DFT results

r²SCAN+rVV10 run on non-crystalline Si–C–H (73 at.% Si, 20 at.% C and 7 at.% H, 2.501 g/cc) (remark: a learned potential made the glass) finished: Young's modulus of elasticity = 154 GPa, average bond distance = 2.168 Å, formation energy = 0.223 eV atom⁻¹, scalar pressure = -0.034 GPa
r2SCAN run on amorphous Sn38In37Ge19Al6 oxide (remark: a learned potential made the glass) finished: low-frequency dielectric constant = 13.6
r²SCAN with HSE06's shift run on non-crystalline As₁₃Ge₂₂Te₆₅ (remark: a learned potential made the glass) finished: refractive index at a wavelength of 1550 nm = 4.364
r²SCAN+rVV10 run on amorphous Si48Al32B20 oxide (remark: a learned potential made the glass) finished: volumetric mass density = 2.329 g/cm³, Young's modulus of elasticity = 71.7 GPa, average cation coordination number = 3.87, average bond distance = 1.631 Å, formation energy = -2.92 eV atom⁻¹
r2SCAN run on non-crystalline Ge₁₇Sb₂₆Se₅₇ (remark: a learned potential made the glass) finished: low-frequency dielectric constant = 21.1
HSE06 run on non-crystalline S₀.₆As₀.₄ (remark: a learned potential made the glass) finished: theoretical band gap excluding tail states = 2.65 eV
r2SCAN run on a-B₈C₁₀Co₆₄Y₁₈ (remark: a learned potential made the glass) finished: volumetric mass density = 7.057 g/cm³, ⟨CN⟩ = 11.1, average bond distance = 2.602 Å, formation energy = 0.0124 eV atom⁻¹
r2SCAN run on non-crystalline Hf₀.₄₅Zr₀.₂₈Si₀.₁₇Y₀.₁O₁.₉₅ (remark: a learned potential made the glass) finished: low-frequency dielectric constant = 17.2
r2SCAN run on a-Hf0.54Zr0.35Bi0.11O1.94 (remark: a learned potential made the glass) finished: low-frequency dielectric constant = 22.0
r²SCAN+rVV10 run on non-crystalline Sn₀.₄₁Si₀.₂₄In₀.₁₈Ga₀.₁₇O₁.₈₂₅ (remark: a learned potential made the glass) finished: volumetric mass density = 5.407 g/cm³, Young's modulus of elasticity = 104 GPa, average cation coordination number = 5.11, average bond distance = 1.966 Å, formation energy = -2.07 eV atom⁻¹
r2SCAN run on a-B₇Fe₆₈Hf₇P₁₈ (remark: a learned potential made the glass) finished: volumetric mass density = 7.793 g/cm³, ⟨CN⟩ = 11.8, average bond distance = 2.569 Å, formation energy = -0.170 eV atom⁻¹
r²SCAN with HSE06's shift run on amorphous Hf79Nb21 oxide (remark: a learned potential made the glass) finished: theoretical optical band gap (Tauc) = 4.48 eV, refractive index at a wavelength of 633 nm = 2.122